First-principles data

## H-terminated Si(001)-(2×1) under −3.0% biaxial strain, neutral Ge atom on Si's site, surface supercell of 2.22 nm²
rev-vdW-DF2//r2SCAN+rVV10 results
remark: r2SCAN+rVV10 missed its lab check
layer-9-to-layer-6 segregation energy, negative values favour segregation: 0.00 eV